At the r²SCAN+rVV10 level, Fm-3m NdSb(100) on P21/c Ba3P14(010) (remark: this method failed a lab check: work of separation) shows a work of separation of 0.48 J/m^2.
At the r²SCAN+rVV10 level, a film of CuPd(110) on LaScO3(001) (remark: this method failed a lab check: a work of adhesion's change between two substrates) shows a work of separation of 1.45 J/m^2, a min(W_sep, 2γ_metal) of 1.45 J/m^2 and a wetting angle of 105 degrees.
At the r²SCAN+rVV10 level, LiTl(110)/B(01-12) (remark: this method failed a lab check: work of separation) shows a work of separation of 1.94 J/m^2.
According to r2SCAN, the amorphous SiO2–Zr3V interface (remark: a learned potential made the glass) has an effective metal work function of 3.604 eV, a vacuum work function of the electrode cleaved from the insulator of 3.428 eV and a work of separation W_sep without relaxation of 2.932 J/m^2.
According to r²SCAN+rVV10, Sc2O3(100)/Sc4C3(100) has a work of separation of 2.84 J/m^2, a minimum distance across the interface d_min of 1.99 Å and a dipole potential step across the interface of 0.61 eV.
At the r²SCAN+rVV10 with HSE06 band edges level, TiO2(112) [I41/amd] deposited on Si3Ge(110) [diamond structure (100)] shows a valence band offset Ev(TiO2) − Ev(Si3Ge) of -3.48 eV and a conduction band offset Ec(TiO2) − Ec(Si3Ge) of -0.71 eV.
At the r2SCAN level, a NbS contact to Si(110) shows an areal energy density of the interface of 0.83 J/m^2.
At the r2SCAN level, an Y3Si5 contact to Cd2SeTe(110) shows an areal energy density of the interface of -0.30 J/m^2.
According to r²SCAN with HSE06 band edges, a LaGe contact to SiGe(110) has an n-type SBH of 0.70 eV and a p-type SBH of 0.33 eV.
At the HSE06 with spin–orbit coupling level, an AlAsP (P fraction 0.4375)/AlGaAs (Al fraction 0.5625) heterostructure on a (001) GaAs substrate shows a conduction band offset Ec(Al0.5625Ga0.4375As) − Ec(AlAs0.5625P0.4375) of 0.450 eV, a valence band offset Ev(AlAs0.5625P0.4375) − Ev(Al0.5625Ga0.4375As) of -0.408 eV, a computed bandgap of AlAs0.5625P0.4375 of 1.914 eV and a computed bandgap of Al0.5625Ga0.4375As of 1.956 eV.
According to r2SCAN, a NiAl contact to β-Ga2O3(100) has an areal energy density of the interface of -1.93 J/m^2.
According to r²SCAN with hybrid band edges, amorphous Sc0.6Ge0.4O1.24N0.31 in contact with 4H-SiC (remark: a learned potential made the glass; this method failed a lab check: barrier for electrons) has a conduction band offset Ec(Sc0.6Ge0.4O1.24N0.31) − Ec(4H-SiC) of 0.16 eV.
At the r2SCAN level, the amorphous HfO2–crystalline Tc3Pt interface, with 7 O/nm² at the interface (remark: a learned potential made the glass) shows a vacuum work function of the electrode cleaved from the insulator of 6.162 eV and a work of separation W_sep without relaxation of 2.385 J/m^2.
At the r²SCAN+rVV10 level, YCu5(10-10)/Ta2N(10-10) shows a work of separation of 3.40 J/m^2, a minimum distance across the interface d_min of 2.04 Å and a Φ(YCu5) − Φ(Ta2N) of 0.09 eV.
According to r2SCAN, Ga substituting for Si at the NiSi2(110)/Si(110) interface (1.59×10¹⁴ atoms/cm²) (remark: an idealized interface; this method failed its lab check) has an energy for Si-site substitution in the NiSi2 interior with respect to the main interfacial site of -0.08 eV.
At the r²SCAN+rVV10 with HSE06 band edges level, a film of Bi(0001) on Y2Si2O7(110) shows an n-type SBH of 3.11 eV.